compound	symmetry	system	functional	remark	result
C2HgN2O2	No. 12	-	HSE06+D3	-	V/N 15.5 Å³ per atom
yttrium zirconium carbide (Y2ZrC3)	No. 164	-	MACE-MPA-0 (machine-learned potential)	-	ΔHf -0.30 eV atom⁻¹
calcium tin niobium oxide (CaSnNb2O8)	No. 119	-	MACE-MPA-0 (machine-learned potential)	-	V/N 14.2 Å³ per atom
indium gallium aluminum arsenide (In4Ga2AlAs7)	No. 5	ε_biax = -0.8% in the (001) plane	PBEsol	-	calculated smallest valence-to-conduction band gap at the same k-point 0.177 eV
intermetallic SrIr3Ga2	No. 191	-	PBEsol	doubtful	near-Fermi-level density of states (DOS, window half-width ≈ 0.2 eV) 0.511 states/eV per atom
NbTa4PtAl2	Pm	-	PBEsol	doubtful	near-Fermi-level density of states (DOS, window half-width ≈ 0.2 eV) 0.570 states/eV per atom
Ag2In2GaSn3	C222	-1% biaxial strain in the (100) plane	PET-OMat-S (machine-learned potential)	doubtful: it relaxed to a cell whose proportions differ from the given one's by over 8%	V/N 23.9 Å³ per atom
cobalt platinum silicide (CoPt7Si2)	No. 139	-	PBEsol	-	magnetic moment 0.27 μB/atom
ordered In0.5Ga0.5Se	No. 227	-	HSE06	doubtful: it includes the strain energy of another functional's geometry	ΔHf -0.43 eV atom⁻¹
Hf3Si3N8	No. 146	-	PBEsol	-	reciprocal of the direction-averaged inverse hole effective mass 1.510 mₑ
cobalt nickel arsenide (Co2Ni9As)	No. 123	ε_biax = -0.8% in the (001) plane	v2-sregTM	-	near-Fermi-level density of states (DOS, window half-width ≈ 0.4 eV) 1.053 states/eV per atom; spin polarisation of the electronic states near the Fermi level -60.75 %; largest single-site spin moment (m_max) 1.868 μB
calcium silver tin arsenide (Ca3Ag2Sn2As4)	No. 164	ε_biax = +0.5% in the (0001) plane	HSE06	-	near-Fermi-level density of states (DOS, window half-width ≈ 0.4 eV) 0.088 states/eV per atom
nitrogen	No. 12	0.5 GPa	r2SCAN+D3(BJ)	-	V/N 17.9 Å³ per atom
C7H8S	No. 4	-	HSE06+BSE	-	binding energy Eb of the lowest-energy direct exciton 1.220 eV; n_BSE(589 nm) 1.877
ordered PdTe0.5Se1.5	No. 7	-	vdW-DF2	doubtful: it includes the strain energy of another functional's geometry	ΔHf -0.05 eV atom⁻¹
titanium nickel germanide (TiNiGe)	No. 189	-	r2SCAN	-	V/N 13.7 Å³ per atom